Computed values

tetragonal RhAuZn₂ (P4/mmm, #123) by DFT (r2SCAN) → electrons per atom (filled shells, Rh 4d) 8.8, band centre from the Fermi level (filled shells, Rh 4d) -2.25 eV, electrons per atom (filled shells, Au 5d) 9.7, band centre from the Fermi level (filled shells, Au 5d) -5.38 eV, electrons per atom (filled shells, Zn 3d) 10, band centre from the Fermi level (filled shells, Zn 3d) -7.56 eV